DFT results

When the (100) face of cubic BiPdLa [F-43m] is calculated with r2SCAN (remark: on (100), S next to La and Pd, H to Pd), the r2SCAN activation energy for dissociation of adsorbed H₂S is 0.10 eV and the r2SCAN TS energy for H₂S dissociation relative to the gas-phase molecule and clean surface is -0.467 eV. When the (103) face of orthorhombic Ni₅YB₂ [Immm] is calculated with r2SCAN (remark: on (103), nearest to Ni), the r2SCAN activation energy for dissociation of adsorbed H₂S is 0.33 eV and the r2SCAN TS energy for H₂S dissociation relative to the gas-phase molecule and clean surface is -0.673 eV. We ran r2SCAN on the (114) face of tetragonal ZnPt₅Pd₂ [I4/mmm] (remark: on (114), next to Pt) and found that its r2SCAN activation energy for dissociation of adsorbed H₂S is 0.07 eV and its r2SCAN TS energy for H₂S dissociation relative to the gas-phase molecule and clean surface is -0.798 eV. When the (001) face of tetragonal Hg₅PdPr [P4/mmm] is calculated with r2SCAN (remark: on (001), nearest to Pd), the r2SCAN activation energy for dissociation of adsorbed H₂S is 0.62 eV, the r2SCAN E_act for surface dissociation of H₂S (gas-phase initial state) is 0.27 eV, the r2SCAN dissociative adsorption energy of H₂S (adjacent fragments) is -0.18 eV and the r2SCAN TS energy for H₂S dissociation relative to the gas-phase molecule and clean surface is 0.266 eV.